Calculated properties

Compound	Functional	Remark	Result
indium oxybromide/WTeSe vdW heterojunction	HSE06 with r²SCAN's spin-orbit shift	-	calculated lower sheet's gap 1.49 eV; calculated upper sheet's gap 3.65 eV
scandium oxybromide/MoSSe vdW heterojunction	HSE06 with r²SCAN's spin-orbit shift	-	calculated lower sheet's gap 1.94 eV; calculated upper sheet's gap 4.83 eV
ZrS2 on SnSe2	HSE06 with r²SCAN's spin-orbit shift	-	calculated lower sheet's gap 1.45 eV; calculated upper sheet's gap 1.98 eV
WTeSe/platinum disulfide vdW heterojunction	HSE06 with r²SCAN's spin-orbit shift	-	calculated lower sheet's gap 2.62 eV; calculated upper sheet's gap 1.49 eV
cadmium bromide/palladium diselenide vdW heterojunction	HSE06 with r²SCAN's spin-orbit shift	-	calculated lower sheet's gap 2.25 eV; calculated upper sheet's gap 4.38 eV
MoSeTe on MgAl2S4	HSE06 with r²SCAN's spin-orbit shift	-	calculated lower sheet's gap 3.02 eV; calculated upper sheet's gap 1.59 eV
hafnium nitride bromide/PtSeS vdW heterojunction	HSE06 with r²SCAN's spin-orbit shift	-	calculated lower sheet's gap 2.11 eV; calculated upper sheet's gap 2.97 eV
W0.5Mo0.5S2/zirconium disulfide vdW heterojunction	HSE06 with r²SCAN's spin-orbit shift	-	calculated lower sheet's gap 1.98 eV; calculated upper sheet's gap 2.05 eV
zirconium diselenide/W0.5Mo0.5S2 vdW heterojunction	HSE06 with r²SCAN's spin-orbit shift	-	calculated lower sheet's gap 2.05 eV; calculated upper sheet's gap 1.08 eV
zirconium nitride bromide/tin disulfide vdW heterojunction	HSE06 with r²SCAN's spin-orbit shift	-	calculated lower sheet's gap 2.46 eV; calculated upper sheet's gap 2.58 eV
W0.25Mo0.75Te2/hafnium disulfide vdW heterojunction	HSE06 with r²SCAN's spin-orbit shift	unreliable, as it has next to no gap	calculated lower sheet's gap 2.01 eV; calculated upper sheet's gap 1.33 eV
WS2 on ZrS2	HSE06 with r²SCAN's spin-orbit shift	-	calculated lower sheet's gap 1.98 eV; calculated upper sheet's gap 2.04 eV
MoSeTe/gallium(II) sulfide vdW heterojunction	HSE06 with r²SCAN's spin-orbit shift	-	calculated lower sheet's gap 3.30 eV; calculated upper sheet's gap 1.59 eV
magnesium chloride/gallium(II) sulfide vdW heterojunction	HSE06 with r²SCAN's spin-orbit shift	-	calculated lower sheet's gap 3.30 eV; calculated upper sheet's gap 7.44 eV
lanthanum oxybromide/bismuth oxyiodide vdW heterojunction	HSE06 with r²SCAN's spin-orbit shift	-	calculated lower sheet's gap 2.01 eV; calculated upper sheet's gap 5.54 eV
gallium(II) sulfide/WSi2N4 vdW heterojunction	HSE06 with r²SCAN's spin-orbit shift	-	calculated lower sheet's gap 2.73 eV; calculated upper sheet's gap 3.30 eV
Sb2Te2Se/hafnium nitride bromide vdW heterojunction	HSE06 with r²SCAN's spin-orbit shift	-	calculated lower sheet's gap 2.97 eV; calculated upper sheet's gap 0.762 eV
tin monoxide/bismuth oxybromide vdW heterojunction	HSE06 with r²SCAN's spin-orbit shift	-	calculated lower sheet's gap 3.08 eV; calculated upper sheet's gap 3.96 eV
cadmium chloride/WTeSe vdW heterojunction	HSE06 with r²SCAN's spin-orbit shift	-	calculated lower sheet's gap 1.49 eV; calculated upper sheet's gap 5.39 eV
GeI2 on ZrS2	HSE06 with r²SCAN's spin-orbit shift	-	calculated lower sheet's gap 1.98 eV; calculated upper sheet's gap 2.66 eV
molybdenum disulfide/WSTe vdW heterojunction	HSE06 with r²SCAN's spin-orbit shift	-	calculated lower sheet's gap 1.65 eV; calculated upper sheet's gap 2.07 eV
calcium hydroxide/W0.25Mo0.75S2 vdW heterojunction	HSE06 with r²SCAN's spin-orbit shift	-	calculated lower sheet's gap 2.06 eV; calculated upper sheet's gap 5.13 eV
platinum disulfide/tin diselenide vdW heterojunction	HSE06 with r²SCAN's spin-orbit shift	-	calculated lower sheet's gap 1.45 eV; calculated upper sheet's gap 2.62 eV
Bi2Te3 on GaSe	HSE06 with r²SCAN's spin-orbit shift	-	calculated lower sheet's gap 2.98 eV
cadmium iodide/PbFI vdW heterojunction	HSE06 with r²SCAN's spin-orbit shift	-	calculated lower sheet's gap 2.77 eV; calculated upper sheet's gap 3.12 eV
gallium(II) sulfide/PbFI vdW heterojunction	HSE06 with r²SCAN's spin-orbit shift	-	calculated lower sheet's gap 2.77 eV; calculated upper sheet's gap 3.30 eV
PtSTe/W0.25Mo0.75S2 vdW heterojunction	HSE06 with r²SCAN's spin-orbit shift	-	calculated lower sheet's gap 2.06 eV; calculated upper sheet's gap 1.23 eV
tungsten ditelluride/W0.25Mo0.75S2 vdW heterojunction	HSE06 with r²SCAN's spin-orbit shift	-	calculated lower sheet's gap 2.06 eV; calculated upper sheet's gap 1.14 eV
MoSSe/PtSeTe vdW heterojunction	HSE06 with r²SCAN's spin-orbit shift	-	calculated lower sheet's gap 1.13 eV; calculated upper sheet's gap 1.94 eV
MoTeSe on GaSe	HSE06 with r²SCAN's spin-orbit shift	-	calculated lower sheet's gap 2.98 eV; calculated upper sheet's gap 1.59 eV
magnesium iodide/WTeS vdW heterojunction	HSE06 with r²SCAN's spin-orbit shift	-	calculated lower sheet's gap 1.65 eV; calculated upper sheet's gap 4.25 eV
carbon monofluoride/cadmium iodide vdW heterojunction	HSE06 with r²SCAN's spin-orbit shift	-	calculated lower sheet's gap 3.12 eV; calculated upper sheet's gap 4.91 eV